* AsNb2P3Ta2 (Cm): r2SCAN energy relative to the composition-weighted average of Nb4AsP3 and Ta4AsP3 in their Cm forms -0.887 meV per atom
* AsNb3P3Ta (Cm): LAK (remark: doubtful: it includes the strain energy of another functional's geometry) energy relative to the composition-weighted average of Nb4AsP3 and Ta4AsP3 in their Cm forms -0.597 meV per atom